Formula; Space group; Case; measured; Functional; Remark; Result
Ir; Fm-3m; cleavage through a sheet of Re on Ir sites in the (111) plane, 3.91 Re per nm² or 1 per 4 primitive cells of the plane, neutral cell, cut between atomic planes 2.22 Å apart, with Re on the relaxed surface after cleaving; -; r²SCAN; -; work function (of the face with Re) 5.5 eV
ruthenium metal (Ru); P63/mmc, #194; cleavage fracture on a (0001) plane decorated with Rh_Ru substitutional defects, 1 Rh per 4 primitive in-plane unit cells (planar density 3.95 × 10¹⁴ cm⁻²), electrically neutral cell, cleaved between layers initially 2.13 Å apart, Rh on the relaxed fracture surface; -; r²SCAN; -; work function (of the face with Rh) 5.0 eV
TiN(111), with a full layer of O in the places of the next N, and H on one O in three; -; -; -; r2SCAN+rVV10; an idealized termination; work function 3.5 eV
Rh; Fm-3m; cleavage through a sheet of Sc on Rh sites in the (111) plane, 4.0 Sc per nm² or 1 per 4 primitive cells of the plane, neutral cell, cut between atomic planes 2.19 Å apart, with Sc on the relaxed surface after cleaving; -; r²SCAN; r2SCAN probably overstates the clean faces' magnetism; work function (of the face with Sc) 4.5 eV
VC; Fm-3m; (110) surface, 16.1 Å slab, relaxed in the 1×1 cell, cut between atomic planes 1.47 Å apart, with V and C outermost on both sides; VC (Fm-3m): work function 3.8 eV; r²SCAN; "r2SCAN probably overstates the clean faces' magnetism; the slab has begun to turn into another phase"; work function 4.4 eV